Calculated properties

a-In-Zn-O (cation ratio In:Zn = 2:1), In atom (bonded to 5 O at 2.05 to 2.13 Å), defect-free, melt-quenched sample 1
functional: r2SCAN meta-GGA
remark: such values missed their lab check, which had only other elements; a learned potential made the glass
¹¹⁵In NMR quadrupolar coupling parameter C_Q: 298 MHz
EFG asymmetry parameter η: 0.21

amorphous In-Ga-Zn oxide (In:Ga:Zn = 3:1:2), In atom (with a share of the trapped electrons; neighbours O at 2.13, 2.17, 2.39 and 2.42 Å; nearest metal Zn at 2.63 Å; 2.0 Å from the defect) at an O vacancy (charge 0; the missing O was bonded to 3 In and 1 Zn; nearest metals Zn at 1.5 Å, In at 2.0 Å, In at 2.4 Å, In at 2.7 Å and In at 3.4 Å)
functional: LAK on r2SCAN geometries
remark: such values missed their lab check, which had only other elements; a learned potential made the glass; includes a lasting rearrangement of the glass
¹¹⁵In NMR quadrupolar coupling parameter C_Q: -358 MHz
EFG asymmetry parameter η: 0.52